We ran MACE-MPA-0 (machine-learned potential) on the sodium copper silver chloride Na4CuAgCl6 (Cmmm, no. 65) and found that its mean atomic volume is 22.1 Å³/atom.
When Mg2Cd2SeTe3 (Pm, no. 6) is calculated with LAK, the mean atomic volume is 34.0 Å³/atom.